Simulation summary

compound; space group; system; functional; remark; result
triclinic Ni7CoSi8; P-1, #2; point defect H_i; DFT (r2SCAN); -; "H binding energy (one added atom) -0.86 eV; partial atomic volume of a single added H atom 2.9 Å³; M_tot(host cell + one H atom) − M_tot(host cell) 0.00 Bohr magnetons"
hexagonal Pd2Si; -; point defect H_i; DFT (r2SCAN); in a cell of 18 atoms; "H binding energy (one added atom) -0.72 eV; partial atomic volume of a single added H atom 4.3 Å³"
Zr6ON; R32; interstitial H; DFT (r2SCAN); -; "H binding energy (one added atom) 0.73 eV; partial atomic volume of a single added H atom 0.1 Å³; M_tot(host cell + one H atom) − M_tot(host cell) 0.00 Bohr magnetons"
orthorhombic ScSi3; Cmcm, #63; point defect H_i; DFT (r2SCAN); -; "H binding energy (one added atom) -0.34 eV; partial atomic volume of a single added H atom 2.6 Å³; M_tot(host cell + one H atom) − M_tot(host cell) 0.00 Bohr magnetons"
orthorhombic Co5Fe6Mn; Cmmm, #65; point defect H_i; DFT (r2SCAN); -; "H binding energy (one added atom) -0.31 eV; partial atomic volume of a single added H atom 1.8 Å³"
Zr2AlC MAX phase; P63/mmc; interstitial H; DFT (r2SCAN); -; "H binding energy (one added atom) 0.52 eV; partial atomic volume of a single added H atom 0.6 Å³; M_tot(host cell + one H atom) − M_tot(host cell) 0.00 Bohr magnetons"
La3InGe; Fmm2; interstitial H; DFT (r2SCAN); -; "H binding energy (one added atom) 0.59 eV; partial atomic volume of a single added H atom 2.5 Å³; M_tot(host cell + one H atom) − M_tot(host cell) -0.01 Bohr magnetons"
NaCl-type BiSc; -; point defect H_i; r2SCAN+rVV10; -; "H binding energy (one added atom) -0.90 eV; partial atomic volume of a single added H atom 1.3 Å³; M_tot(host cell + one H atom) − M_tot(host cell) 0.00 Bohr magnetons"
orthorhombic Zn3LaGe; Cmcm, #63; point defect H_i; DFT (r2SCAN); -; "H binding energy (one added atom) -0.19 eV; partial atomic volume of a single added H atom 3.4 Å³; M_tot(host cell + one H atom) − M_tot(host cell) 0.00 Bohr magnetons"
monoclinic Fe4La2Ba6O15; Cc, #9; point defect H_i; r2SCAN+U; -; "H binding energy (one added atom) -0.27 eV; partial atomic volume of a single added H atom 4.2 Å³; M_tot(host cell + one H atom) − M_tot(host cell) -1 Bohr magnetons"
orthorhombic Nb5Ge; Cmmm, #65; point defect H_i; DFT (r2SCAN); in a cell of 12 atoms; "H binding energy (one added atom) 0.45 eV; partial atomic volume of a single added H atom 3.0 Å³"
orthorhombic Bi3PbPd12; Pmm2, #25; point defect H_i; DFT (r2SCAN); -; "H binding energy (one added atom) -0.14 eV; partial atomic volume of a single added H atom 5.0 Å³; M_tot(host cell + one H atom) − M_tot(host cell) 0.00 Bohr magnetons"
rhombohedral InMg16Ra2; R3m, #160; point defect H_i; DFT (r2SCAN); -; "H binding energy (one added atom) 0.24 eV; partial atomic volume of a single added H atom -0.2 Å³; M_tot(host cell + one H atom) − M_tot(host cell) 0.00 Bohr magnetons"
tetragonal Mo5B3; I4/mcm, #140; point defect H_i; DFT (r2SCAN); -; "H binding energy (one added atom) -0.32 eV; partial atomic volume of a single added H atom 2.2 Å³; M_tot(host cell + one H atom) − M_tot(host cell) 0.00 Bohr magnetons"
ScPdGa; Pnma; interstitial H; DFT (r2SCAN); -; "H binding energy (one added atom) -0.10 eV; partial atomic volume of a single added H atom 2.9 Å³; M_tot(host cell + one H atom) − M_tot(host cell) 0.00 Bohr magnetons"
tetragonal Ga5NiGd; P4/mmm, #123; point defect H_i; DFT (r2SCAN); -; "H binding energy (one added atom) -0.54 eV; partial atomic volume of a single added H atom 4.3 Å³; M_tot(host cell + one H atom) − M_tot(host cell) 0.00 Bohr magnetons"